Computed values

formula  system  method  remark  harmonic wavenumber [cm-1]
α-cristobalite SiO2(101) with 4.9 single silanols per nm²  band of the symmetric Hf-O stretch of O bonded to two Hf (mixed with the symmetric Hf-O stretch of OH bonded to two Hf; one mode per cell) at the reacting site after the step Hf-O-H* + HfCl4 → Hf-O-HfCl3* + HCl (earlier: HfCl4 binds at O-H and loses Cl as HCl, then H2O replaces the grafted group's Cl with OH, releasing HCl (three times)), 1.6 nm² cell  rev-vdW-DF2  such values missed their lab check in r2SCAN+rVV10; the product may have lower forms; less sure, as it couples to atoms that were held  610